Computed values

Task: estimate the PET-OMat-S (machine-learned potential) result for a (101̄0)-oriented surface of Hf₂ZrC₂N (P3̄m1, trigonal) (thickness t = 8.4 Å).
Answer: specific surface energy 3.41 J/m2

Q: What does DFT (r2SCAN) give for the (110) surface of TaPd2Cu (P4/mmm) (4.0 Å film)?
A: The specific surface energy is 2.06 J/m2.

Task: estimate the MACE-MPA-0 (machine-learned potential) result for a (0 0 1)-oriented surface of potassium tungsten sulfide (K₃WS₄) (I4̄3m, cubic) (thickness t = 7.6 Å).
Answer: specific surface energy 0.21 J/m2

Task: estimate the MACE-MPA-0 (machine-learned potential) result for a (0001)-oriented surface of potassium niobium chloride (K₂NbCl₆) (P3̄m1, trigonal) (thickness t = 11.3 Å).
Answer: specific surface energy 0.02 J/m2

Task: estimate the r2SCAN+SOC result for the (11-20) surface of InGaAs2 (R-3m) (3.9 Å film) (remark: doubtful: it includes the strain energy of another functional's geometry).
Answer: specific surface energy 0.39 J/m2

Task: estimate the PET-OMAD-S (machine-learned potential) result for the (10-10) surface of WRh3 (P63/mmc) (4.7 Å film).
Answer: specific surface energy 2.53 J/m2

Q: What does hybrid DFT (HSE06) give for a (0 0 1)-oriented surface of CoCu₂ intermetallic (P2/m, monoclinic) (thickness t = 12.3 Å) (remark: doubtful: it includes the strain energy of another functional's geometry)?
A: The specific surface energy is 1.70 J/m2.

Task: estimate the BEEF-vdW result for a (0 1 0)-oriented surface of CdHgSeTe (Pmc2₁, orthorhombic) (thickness t = 7.7 Å) (remark: doubtful: it includes the strain energy of another functional's geometry).
Answer: specific surface energy 0.19 J/m2

Task: estimate the DFT (r2SCAN) result for a (0 1 0)-oriented surface of CoPt₂Cu₄ intermetallic (Immm, orthorhombic) (thickness t = 9.0 Å).
Answer: specific surface energy 1.90 J/m2

Q: What does optB88-vdW give for a (1 1 0)-oriented surface of Ba₃Mg₄La intermetallic (P4/mmm, tetragonal) (thickness t = 14.6 Å) (remark: doubtful: it includes the strain energy of another functional's geometry)?
A: The specific surface energy is 0.72 J/m2.

Q: What does PET-OMAD-S (machine-learned potential) give for a (112̄0)-oriented surface of SrMgAuAg intermetallic (R3m, rhombohedral) (thickness t = 7.0 Å)?
A: The specific surface energy is 0.74 J/m2.

Q: What does hybrid DFT (HSE06) give for a (101̄0)-oriented surface of AuIn intermetallic (P6₃/mmc, hexagonal) (thickness t = 14.9 Å) (remark: doubtful: it includes the strain energy of another functional's geometry)?
A: The specific surface energy is 0.60 J/m2.

Q: What does HSE12s give for a (112̄0)-oriented surface of kotulskite (PdTe) (P6₃/mmc, hexagonal) (thickness t = 10.4 Å) (remark: doubtful: it includes the strain energy of another functional's geometry)?
A: The specific surface energy is 0.48 J/m2.

Task: estimate the DFT (LDA) result for the (110) surface of Sc4FeGa (C2/c) (12.5 Å film) (remark: doubtful: it includes the strain energy of another functional's geometry).
Answer: specific surface energy 1.18 J/m2

Task: estimate the PET-OMat-S (machine-learned potential) result for a (1 0 1)-oriented surface of Hf₄ZnGa intermetallic (P4/mcc, tetragonal) (thickness t = 6.1 Å).
Answer: specific surface energy 1.71 J/m2

Task: estimate the DFT-PBEsol result for the (010) surface of Mg8Au3Sn2 (Cmmm) (6.8 Å film).
Answer: specific surface energy 0.82 J/m2

Task: estimate the HSEsol result for a (112̄0)-oriented surface of La₄In₃ intermetallic (R3̄, rhombohedral) (thickness t = 14.6 Å) (remark: doubtful: it includes the strain energy of another functional's geometry).
Answer: specific surface energy 0.84 J/m2

Q: What does hybrid DFT (HSE06) give for a (1 1 0)-oriented surface of gold antimonide (AuSb) (Fm3̄m, cubic) (thickness t = 8.0 Å) (remark: doubtful: it includes the strain energy of another functional's geometry)?
A: The specific surface energy is 0.54 J/m2.

Task: estimate the hybrid DFT (HSE06) result for a (101̄0)-oriented surface of ZrRhGa intermetallic (P6̄2m, hexagonal) (thickness t = 6.2 Å) (remark: doubtful: it includes the strain energy of another functional's geometry).
Answer: specific surface energy 2.18 J/m2

Task: estimate the DFT-PBEsol result for the (100) surface of Pb2SeTe (Pmn21) (4.5 Å film).
Answer: specific surface energy 0.24 J/m2

Task: estimate the PET-OMat-S (machine-learned potential) result for a (0 0 1)-oriented surface of Pt₂Cu intermetallic (I4/mmm, tetragonal) (thickness t = 11.2 Å).
Answer: specific surface energy 1.82 J/m2

Task: estimate the HISS result for a (0 0 1)-oriented surface of GeO₂ (C2/m, monoclinic) (thickness t = 19.6 Å) (remark: doubtful: it includes the strain energy of another functional's geometry).
Answer: specific surface energy 0.67 J/m2

Q: What does DFT (r2SCAN) give for a (101̄0)-oriented surface of Mg₃La₃PdIn₂ intermetallic (P6̄2m, hexagonal) (thickness t = 6.6 Å)?
A: The specific surface energy is 1.02 J/m2.

Task: estimate the DFT (r2SCAN) result for a (1 0 0)-oriented surface of barium silver germanide (BaAg₂Ge₂) (I4/mmm, tetragonal) (thickness t = 6.8 Å).
Answer: specific surface energy 0.85 J/m2

Task: estimate the DFT (r2SCAN) result for a (112̄0)-oriented surface of lutetium bismuth oxide (LuBiO₃) (R3c, rhombohedral) (thickness t = 5.9 Å).
Answer: specific surface energy 0.77 J/m2

Task: estimate the SevenNet-0 (machine-learned potential) result for a (1 0 1)-oriented surface of CrIr intermetallic (P4/mmm, tetragonal) (thickness t = 4.3 Å).
Answer: specific surface energy 1.78 J/m2

Task: estimate the SOGGA result for a (112̄0)-oriented surface of La₃GeS₂ (P3̄m1, trigonal) (thickness t = 4.2 Å) (remark: doubtful: it includes the strain energy of another functional's geometry).
Answer: specific surface energy 1.04 J/m2

Task: estimate the r2SCAN+rVV10 result for the (001) surface of ZrSnO4 (C2/c) (7.6 Å film).
Answer: specific surface energy 1.50 J/m2

Task: estimate the HISS result for a (1 1 0)-oriented surface of iron germanide (Fe₂Ge) (I4/mmm, tetragonal) (thickness t = 10.8 Å) (remark: doubtful: it includes the strain energy of another functional's geometry).
Answer: specific surface energy 0.64 J/m2

Q: What does EAM (force field) give for a (0 0 1)-oriented surface of Ag₄Cu intermetallic (C2/c, monoclinic) (thickness t = 9.2 Å)?
A: The specific surface energy is 0.98 J/m2.

Q: What does r2SCAN+SOC give for the (100) surface of ZrS (P4/nmm) (8.9 Å film)?
A: The specific surface energy is 1.31 J/m2.

Task: estimate the PET-MAD-S 1.6 (machine-learned potential) result for a (112̄0)-oriented surface of In₃AlAs₂Sb₂ (P3m1, trigonal) (thickness t = 4.4 Å).
Answer: specific surface energy 0.39 J/m2